First-principles data

Calculations on Mo2W2TaC5 (space group P3m1, trigonal) (P3m1 ordering, 17% unlike pairs) with DFT (r2SCAN) yield a formation enthalpy of -0.2 eV/atom.